Simulation summary

formula, case, theory, remark, result
amorphous In-Zn oxide (In:Zn = 5:1), O atom (of those within 4 Å) whose 1s level changes most at an O vacancy (charge 0), LAK on r2SCAN geometries, such values missed their lab check; a learned potential made the glass; most sites may ionize in a larger cell; some sites aren't minima in HSE06; some sites include a lasting rearrangement of the glass, "mean magnitude of the ¹⁷O quadrupolar coupling constant C_Q over 21 sites 2.79 MHz; minimum magnitude of the ¹⁷O quadrupolar coupling constant C_Q over 21 sites 0.73 MHz; max abs(C_Q) of ¹⁷O over 21 sites 4.93 MHz; 1σ spread in the magnitude of C_Q(¹⁷O) across 21 sites 1.37 MHz; ¹⁷O NMR quadrupolar coupling magnitude abs(C_Q), averaged over the 3 sites with 2 O–In and 2 O–Zn bonds each 2.76 MHz; size of the quadrupole coupling C_Q of ¹⁷O, mean over the 4 sites where it's bonded to 3 In 4.14 MHz"
non-crystalline In–Ga–Zn oxide with [In]:[Ga]:[Zn] = 10:1:1, O atom (of those within 4 Å) whose 1s level changes most at an O vacancy (charge +2), r2SCAN, such values missed their lab check; a learned potential made the glass; some sites aren't minima in HSE06; some sites include a lasting rearrangement of the glass, "¹⁷O NMR quadrupolar coupling magnitude abs(C_Q), averaged over the 8 sites with 3 O–In and 1 O–Zn bonds each 2.49 MHz; size of the quadrupole coupling C_Q of ¹⁷O, mean over the 10 sites where it's bonded to 4 In 2.39 MHz"
non-crystalline In–Ga–Zn oxide with [In]:[Ga]:[Zn] = 1:1:2, O atom (of those within 4 Å) whose 1s level changes most at an O vacancy holding one H (charge -1; with two electrons trapped on metals), HSE06 on r2SCAN geometries, such values missed their lab check; a learned potential made the glass; most sites may ionize in a larger cell; some sites include a lasting rearrangement of the glass; most sites are probably less stable than at charge +1, "mean magnitude of the ¹⁷O quadrupolar coupling constant C_Q over 29 sites 3.69 MHz; minimum magnitude of the ¹⁷O quadrupolar coupling constant C_Q over 29 sites 1.21 MHz; max abs(C_Q) of ¹⁷O over 29 sites 5.60 MHz; 1σ spread in the magnitude of C_Q(¹⁷O) across 29 sites 1.29 MHz; ¹⁷O NMR quadrupolar coupling magnitude abs(C_Q), averaged over the 3 sites with 1 O–Ga and 2 O–Zn bonds each 4.05 MHz; ¹⁷O NMR quadrupolar coupling magnitude abs(C_Q), averaged over the 3 sites with 1 O–Ga and 3 O–Zn bonds each 2.85 MHz"
non-crystalline In–Ga–Zn oxide with [In]:[Ga]:[Zn] = 2:1:3, hydroxyl's O at interstitial H (charge +1), HSE06 on r2SCAN geometries, such values missed their lab check; a learned potential made the glass; some sites include a lasting rearrangement of the glass, "size of the quadrupole coupling C_Q of ¹⁷O, mean over the 5 sites where it's bonded to 1 In, 1 Ga and 1 Zn 5.49 MHz; ¹⁷O NMR quadrupolar coupling magnitude abs(C_Q), averaged over the 5 sites with 1 O–In and 2 O–Zn bonds each 4.79 MHz; size of the quadrupole coupling C_Q of ¹⁷O, mean over the 5 sites where it's bonded to 3 Zn 4.77 MHz"